Calculated properties

NaBaGaH₆ (space group F4̄3m, No. 216) / DFT-r2SCAN / net magnetic moment μ 0.00 μ_B/atom
δ-ZrH2 (space group Fm-3m) / DFT-PBE / net magnetic moment μ 0.00 μ_B/atom
AgCd₂InSe₄ (space group I4̄, No. 82) / r2SCAN+rVV10 / mean atomic volume 28.0 A^3/atom
NaMn₂O₄ (space group Imma, No. 74) / r2SCAN+U / mass per unit volume 4.18 g/cc
Zr5Sn2Te3S9 (space group Pm), no spin / r2SCAN+rVV10 / calculated Eg (direct) 0.61 eV
BaMg₃Te₄ (space group I4̄2m, No. 121) / DFT-r2SCAN / mass per unit volume 4.34 g/cc / energy relative to competing phases 114 meV per atom / cohesive energy 3.24 eV/atom
Mn2HF3 (space group Amm2) / r2SCAN+U / mean atomic volume 12.3 A^3/atom
BaGa₂Ge₂ (space group I4/mmm, No. 139) / DFT-r2SCAN / mass per unit volume 5.93 g/cc / energy relative to competing phases 102 meV per atom / cohesive energy 3.48 eV/atom / density of states at the Fermi level 0.33 per eV per atom
La3NI3 (space group P-31m) / r2SCAN+rVV10 / mass per unit volume 5.87 g/cc / cohesive energy 4.59 eV/atom / density of states at the Fermi level 0.326 per eV per atom
CsLuO₂ (space group P6₃/mmc, No. 194) / DFT-HSE06 / calculated Eg (direct) 4.46 eV
Co₂(OH)₃Cl (space group R3̄m, No. 166) / DFT-r2SCAN / net magnetic moment μ 0.33 μ_B/atom
Rb₃W₂Br₉ (space group R3m, No. 160) / r2SCAN+rVV10 / largest atomic magnetic moment 1.27 Bohr magnetons / Js 0.00 T / E(lowest non-FM order) − E(FM) -135 meV per magnetic atom
Cr₂O(PO₄) (space group I4₁/amd, No. 141) / DFT-PBE / mass per unit volume 3.94 g/cc / energy relative to competing phases 72 meV per atom / cohesive energy 5.34 eV/atom / density of states at the Fermi level 0.38 per eV per atom
Tb₂SF₄ (space group R3̄m, No. 166) / DFT-PBE / enthalpy of formation -3.60 eV/atom
TlGaSb₂O₈ (space group Imm2, No. 44) / r2SCAN+rVV10 / shear modulus G 64 GPa / elastic modulus (E) 174 GPa
CrAsO₃ (space group P6₃mc, No. 186) / r2SCAN+U / mean atomic volume 13.1 A^3/atom